First-principles data

Task: estimate the rev-vdW-DF2 result for BaSrI₂Br₂ (space group No. 31).
Answer: directional harmonic mean hole mass ⟨1/mh*⟩⁻¹ 0.862 m₀

Q: What does r2SCAN+rVV10 give for lanthanum lutetium oxide (LaLuO₃) (space group No. 194) (remark: doubtful)?
A: The directional harmonic mean hole mass ⟨1/mh*⟩⁻¹ is 2.711 m₀.